| formula | space group | method | calculated band gap E_g [eV] |
|---|---|---|---|
| Zn3Al2SeS5 | #146 | HSE06 | 3.38 |
| Ba2LaNbO6 | C2/m | DD-RSH-CAM with spin-orbit coupling | 5.73 |